Q: What does HSE06+SOC give for In0.6875Ga0.3125As/In0.5625Al0.4375As0.25P0.75 on InP(001)?
A: The conduction band offset (In0.5625Al0.4375As0.25P0.75 relative to In0.6875Ga0.3125As) is 0.863 eV, the valence band offset (In0.6875Ga0.3125As relative to In0.5625Al0.4375As0.25P0.75) is 0.500 eV, the computed Eg(In0.6875Ga0.3125As) is 0.477 eV and the computed Eg(In0.5625Al0.4375As0.25P0.75) is 1.84 eV.